{"compound": "InGaZnO₄ with an amorphous structure", "system": "O atom (bonded to 2 In and 1 Ga; 3.83 Å from the defect) at an O vacancy (charge +2; the missing O was bonded to 2 In and 1 Ga; nearest metals In at 2.3 Å, In at 2.5 Å, Ga at 3.0 Å, In at 3.2 Å and Ga at 3.4 Å)", "method": "r2SCAN", "remark": "not checked against measurements; a learned potential made the glass; without the cell's charged background, about 0.2 eV higher per unit of positive charge; with the core hole its sign may differ", "initial-state contribution to the O 1s binding energy shift from the average over O atoms in the defect-free film [eV]": -0.21, "ΔEB(O 1s, initial state) with respect to the same site in the defect-free cell [eV]": -0.01}